Compound  Symmetry  Method  Remark  ΔH_mix relative to AlGaO3 (R3c) and ScGaO3 (R3c) [meV atom⁻¹]
Ga2AlScO6  #146  B3LYP  doubtful: it includes the strain energy of another functional's geometry  13.16